Ti6Bi2As (space group P-62m) by r2SCAN => product of resistivity and electron mean free path along the least favourable axis 40.8 ×10⁻¹⁶ Ω m²
Ca2Ni3SnGe (space group Pmma) by r2SCAN => product of resistivity and electron mean free path along the least favourable axis 81.2 ×10⁻¹⁶ Ω m²
SmOs2 (space group P63/mmc) by r2SCAN => product of resistivity and electron mean free path along the least favourable axis 11.9 ×10⁻¹⁶ Ω m²
FeCo4Ni4 (space group I4/mmm) by r2SCAN => product of resistivity and electron mean free path along the least favourable axis 8.11 ×10⁻¹⁶ Ω m², spin polarization of the current 72 %
Rb2CrSnBr6 (space group I4/mmm) by r2SCAN+U+rVV10 => product of resistivity and electron mean free path along the least favourable axis 130 ×10⁻¹⁶ Ω m²
Sc5MgAu4 (space group P4/mmm) by r2SCAN => product of resistivity and electron mean free path along the least favourable axis 17.4 ×10⁻¹⁶ Ω m²
Nb4V2C3P3 (space group C2/c) by r2SCAN => product of resistivity and electron mean free path along the least favourable axis 17.5 ×10⁻¹⁶ Ω m²
CaIn5 (space group Immm) by r2SCAN => product of resistivity and electron mean free path along the least favourable axis 13.3 ×10⁻¹⁶ Ω m²
CaLa4Ir2 (space group Ima2) by r2SCAN => product of resistivity and electron mean free path along the least favourable axis 40.7 ×10⁻¹⁶ Ω m²
Mg3Cu5 (space group Cmmm) by r2SCAN => product of resistivity and electron mean free path along the least favourable axis 8.82 ×10⁻¹⁶ Ω m²
Pt2As (space group C2/m) by r2SCAN => product of resistivity and electron mean free path along the least favourable axis 26.5 ×10⁻¹⁶ Ω m²
PdIr3Se8 (space group C2/m) by r2SCAN+rVV10 => product of resistivity and electron mean free path along the least favourable axis 27.3 ×10⁻¹⁶ Ω m²